step in which adsorbed NiCl2 and adsorbed H react to give adsorbed NiCl and adsorbed HCl on Ni(111) by optB88-vdW//rev-vdW-DF2 (remark: the same calculation in rev-vdW-DF2 missed its lab check; the saddle is only one stage's, and another may be higher; DFT didn't follow the whole path) → activation barrier from the separately adsorbed reactants 1.78 eV
SiO2 on Si(001), O atom (bonded to 2 Si at 1.60 to 1.66 Å with an angle of 136°; 3.3 Å from the defect's centre; 0.6 Å into the Si from the interface) at a Si dangling bond (backed by three Si, a model of the Pb1 centre) with P in place of the Si (charge 0; 0.6 Å into the Si from the interface) in a stack by r2SCAN ΔSCF on HSE06 geometries (remark: atoms' shifts narrowly missed their lab check; one small model of the interface; includes this model's interface dipole) → core-level O 1s binding-energy shift (relative to the mean line inside the amorphous SiO2 without the defect) -1.47 eV